DFT results

Cu₂MgTiO₄ (copper magnesium titanium oxide) (P2/c); HSE06; calculated band gap: 2.55 eV